Within rev-vdW-DF2, an ordered monolayer of the aminosilane C15H35NSi (O-H* + R-SiMe2(NMe2) → O-SiMe2R* + HNMe2, R = undecyl) on α-quartz SiO₂(0001) with a surface concentration of geminal silanols of 9.7 × 10¹⁴ cm⁻² (molecular coverage 2.44 nm⁻², 2 per periodic cell) (remark: this kind of calculation missed its lab check; such tilts were far too large) is found to have a mean tilt of the tails from the surface normal of 57.5 degrees.

Within rev-vdW-DF2, an ordered monolayer of the phosphonic acid C4H11O3P (R-PO(OH)2 → RPO3H* + H*, R = butyl, H* on a surface anion) on clean monoclinic WO₃(001) (molecular coverage 3.69 nm⁻², 2 per periodic cell) (remark: this kind of calculation missed its lab check; such tilts were far too large; protons moved, so the layer isn't quite the equation's product) is found to have a mean tilt of the tails from the surface normal of 31 degrees.

An ordered monolayer of the thiol C11H24S (R-SH → RS* + ½ H2, R = undecyl) on pristine (100) facet of Cu (molecular coverage 4.51 nm⁻², 2 per periodic cell) was studied in rev-vdW-DF2 (remark: this kind of calculation missed its lab check; without the metal adatoms that real thiolates bind; such tilts were far too large), where its mean tilt of the tails from the surface normal equals 36 degrees.

Within rev-vdW-DF2, an ordered monolayer of the sulfonic acid C4H10O3S (R-SO3H → RSO3* + H*, R = butyl, H* on a surface anion) on clean monoclinic HfO₂(1̄11) (molecular coverage 4.58 nm⁻², 2 per periodic cell) (remark: this kind of calculation missed its lab check; such tilts were far too large) is found to have a mean tilt of the tails from the surface normal of 19 degrees.

An ordered monolayer of the alkyne C6H10 (Si-H* + R-C≡CH → Si-CH=CHR*, R = butyl) on H-terminated Si(111) (one H per surface Si atom) (molecular coverage 3.91 nm⁻², 2 per periodic cell) was studied in rev-vdW-DF2 (remark: this kind of calculation missed its lab check; such tilts were far too large), where its mean tilt of the tails from the surface normal equals 51 degrees.

Within rev-vdW-DF2, an ordered monolayer of the carboxylic acid C12H24O3 (R-COOH → RCOO* + ½ H2, R = 11-hydroxyundecyl) on bare Mo(110) (4.09 molecules per nm², 2 per cell) (remark: this kind of calculation missed its lab check; such tilts were far too large; a carboxylate has bent over, and binds through its carbon too) is found to have a mean tilt of the tails from the surface normal of 46.5 degrees.

An ordered monolayer of the sulfonic acid C4H10O3S (R-SO3H → RSO3* + ½ H2, R = butyl) on bare Ru(0001) (4.54 molecules per nm², 2 per cell) was studied in rev-vdW-DF2 (remark: this kind of calculation missed its lab check; such tilts were far too large), where its mean tilt of the tails from the surface normal equals 41 degrees.

An ordered monolayer of the phosphonic acid C12H27O3P (R-PO(OH)2 → RPO3H* + ½ H2, R = dodecyl) on bare Ta(110) (5.21 molecules per nm², 2 per cell) was studied in rev-vdW-DF2 (remark: this kind of calculation missed its lab check; such tilts were far too large), where its mean tilt of the tails from the surface normal equals 25 degrees.

Within rev-vdW-DF2, an ordered monolayer of the thiol C18H38S (R-SH → RS* + ½ H2, R = octadecyl) on bare Ir(111) (4.49 molecules per nm², 2 per cell) (remark: this kind of calculation missed its lab check; such tilts were far too large) is found to have a mean tilt of the tails from the surface normal of 39.5 degrees.

Within rev-vdW-DF2, an ordered monolayer of the thiol C4H10S (R-SH → RS* + ½ H2, R = butyl) on pristine (111) facet of Au (molecular coverage 5.49 nm⁻², 2 per periodic cell) (remark: this kind of calculation missed its lab check; without the metal adatoms that real thiolates bind; such tilts were far too large; without the herringbone reconstruction) is found to have a mean tilt of the tails from the surface normal of 20.5 degrees.

Within rev-vdW-DF2, an ordered monolayer of the thiol C18H38S (R-SH → RS* + H*, R = octadecyl, H* on a surface anion) on bare anatase TiO2(101) (3.45 molecules per nm², 2 per cell) (remark: this kind of calculation missed its lab check; such tilts were far too large; protons moved, so the layer isn't quite the equation's product) is found to have a mean tilt of the tails from the surface normal of 53 degrees.